Computed values

Within r2SCAN+rVV10, a Mo-on-Mn substitution in Mn2LaGeSi in I4mm, No. 107 (1 in 10) is found to have a density of states within about 0.4 eV of the Fermi energy of 0.565 states/eV per atom, a spin polarization near the Fermi level of -27.09 %, a total spin magnetic moment of the cell of 33.27 μ_B and a maximum atom-resolved spin moment of 3.874 μ_B.